Crystal & System & Method & Remark & Initial-state ΔBE(O 1s) vs. the O mean in the defect-free film [eV] & Initial-state oxygen 1s core-electron binding energy minus that of the same atom without the defect [eV] \\
\hline
amorphous InGaZnO4 & O atom (bonded to 1 In and 2 Ga; 2.88 Å from the defect) at an O vacancy (charge +2; the missing O was bonded to 2 In and 1 Ga; nearest metals Ga at 2.1 Å, In at 2.5 Å, In at 2.5 Å, Ga at 2.6 Å and Ga at 3.3 Å) & r2SCAN meta-GGA & not checked against measurements; a learned potential made the glass; without the cell's charged background, about 0.2 eV higher per unit of positive charge; with the core hole its sign may differ & 0.01 & 0.12 \\